With r2SCAN+rVV10, we obtain for wurtzite-structure ZnO with 25% of its cation sites occupied by Be ((0001) film, -3% biaxial strain, one Zn36Be12O48 SQS) a mean Born effective charge of Zn (perpendicular to c) of 2.00 e, a mean Born effective charge of Zn (along c) of 2.12 e, a mean Born effective charge of Be (perpendicular to c) of 1.92 e, a mean Born effective charge of Be (along c) of 1.93 e, a mean Born effective charge of O (perpendicular to c) of -1.98 e and a mean Born effective charge of O (along c) of -2.08 e.

With r2SCAN-D4//ωB97X-D3(BJ), we obtain for gaseous AlMe(NEt2) (name: (diethylamido)(methyl)aluminium) (remark: not checked against measurements) a vertical ionization energy of 7.12 eV, an adiabatic ionization energy of 5.80 eV, a vertical electron affinity of 0.53 eV, an adiabatic electron affinity of 0.87 eV and an anion vertical detachment energy of 1.11 eV.

Calculations on *TiF2 → *TiF + *F on the Si/Ti-terminated Ti5Si3(0001) facet with optB88-vdW//rev-vdW-DF2 (remark: the same calculation in rev-vdW-DF2 missed its lab check; the program warned about an electronic state; its magnetic state may differ from rev-vdW-DF2's) yield an activation barrier from the adsorbed reactant of 0.70 eV.

Calculations on the ZnH⁺ + Br + 2e⁻ channel in electron ionization of gaseous ZnHBr with B2GP-PLYP-D3(BJ)//ωB97X-D3(BJ) (remark: not checked against measurements) yield a thermochemical threshold energy at 0 K of 11.90 eV.

With r2SCAN meta-GGA, we obtain for vacancy-assisted diffusion of substitutional Ge on Si sites in fluorite-type cobalt disilicide [Fm-3m] (path: the lowest for long-range travel) (remark: a rival form or path lies close; not checked against measurements) a migration volume (positive if pressure raises the barrier) of 2.5 Å³, a slope of the migration barrier with tensile biaxial strain in the (001) plane (minimum over orientations) of -126 meV/%, a slope of the migration barrier with tensile biaxial strain in the (001) plane (maximum over orientations) of 41 meV/%, a slope of the migration barrier with tensile strain under uniaxial stress along [100] (minimum over orientations) of -48 meV/% and a slope of the migration barrier with tensile strain under uniaxial stress along [100] (maximum over orientations) of 56 meV/%.

With RPBE + Boltzmann transport with electron-phonon scattering, we obtain for cubic In3Mg [Pm-3m] (remark: the same calculation in r2SCAN missed its lab check on Hall coefficients for a constant mean free path; may not be converged; the functionals disagree on the Hall coefficient's sign) an ordinary weak-field Hall coefficient at 295 K (negative if electron-like) of -0.099 ×10⁻¹⁰ m³/C and a phonon-limited Hall mobility at 295 K of 1.0 cm²/(V s).

Calculations on the reaction O-H* + Hf(MeCp)2Me2 → O-Hf(MeCp)2Me* + CH4 (Hf(MeCp)2Me2 = dimethylbis(methylcyclopentadienyl)hafnium) on amorphous Ta2O5 with 4.7 OH per nm² (1.27 nm² cell) with optB88-vdW//r2SCAN+rVV10 (remark: not checked against measurements; one patch of a glass that a learned potential made; the slab has a lower form) yield a reaction energy (from the separated reactants to the adsorbed products) of -3.41 eV, a reaction energy (from the separated reactants to the separated products) of -3.09 eV and a desorption energy of the gaseous product of 0.32 eV.

Calculations on the reaction Sb (second layer) + Si (top layer) → Sb (top layer) + Si (second layer) (direct exchange between the top two layers; the two bonded atoms swap places directly, with no adatom or vacancy to help) on clean strained Si(001)-(2×1), ε_∥ = +1.5% (periodic surface cell, 2.44 nm²) with r2SCAN+rVV10 (remark: not checked against measurements; a bare dimer is flat rather than buckled in some state; a structure isn't fully relaxed; its electronic state is in doubt; on this stretched face a flat dimer may be lower) yield a reverse barrier (from an intermediate) of 2.14 eV.

With ωB97M-V//ωB97X-D3(BJ), we obtain for gaseous TiF4(thf) (name: tetrafluoro(tetrahydrofuran)titanium) a Ti 3d share of the extra electron's orbital in the relaxed anion of 75 %, a F 2p share of the extra electron's orbital in the relaxed anion of 13 %, a share of the extra electron's orbital in the relaxed anion that lies outside the free atoms' occupied shells of 11 % and a root-mean-square radius of the extra electron's orbital in the relaxed anion of 1.1 Å.

With r2SCAN meta-GGA, we obtain for a free-standing 0.19 nm thick (100) film of Mo3Al [Pm-3n] (1 atomic layer, both faces Al/Mo-terminated) (remark: this method missed its lab check on elements' work functions; magnetic here, unlike the bulk, perhaps spuriously) a work function of 4.09 eV.

With r2SCAN meta-GGA, we obtain for a Hf atom (bonded to 6 O at 1.98 to 2.21 Å; 2.1 Å from the defect's centre; 5.4 Å into the amorphous HfO2 from the electrode's outer plane) at an O vacancy (4.2 Å into the amorphous HfO2 from the electrode's outer plane) in a stack of amorphous HfO2 between TiN(001) electrodes with 5.2 more O per nm² (remark: one small model of the interface; the stack has a lower, rebuilt form; includes a wider rearrangement of the stack) a Bader charge of Hf (ground state) of 2.71 e and a gain of electrons on the atom with a core hole (in the bands within about 1 eV of the Fermi level) of 0.25.

Calculations on a C–vacancy defect pair (C_As–V_As) in B3 aluminum arsenide (most favourable atomic arrangement for each defect charge) with DD-r2SCAN (remark: not checked against measurements) yield a lowest principal value of the elastic dipole (positive if it expands the crystal) (charge +2, Fermi level at the valence band top) of -8.1 eV, a middle principal value of the elastic dipole (positive if it expands the crystal) (charge +2, Fermi level at the valence band top) of -7.3 eV and a highest principal value of the elastic dipole (positive if it expands the crystal) (charge +2, Fermi level at the valence band top) of -2.9 eV.